Computed values

t-ZrO$_2$ (112) slab in vacuum (P42/nmc, 8 cation layers), nitrogen incorporated at both surfaces, 1 × (2 N replacing 3 O) per side in each 37 Å² surface cell, axes of the 3.6 × 3.6 × 5.2 Å cell; r2SCAN+rVV10 (remark: not checked against measurements; it may have no barrier to the lower form; only metastable); mean bond length of N bound to 4 cations (inside the film) 2.15 Å; mean Bader charge of N bound to 4 cations (inside the film) -1.65 e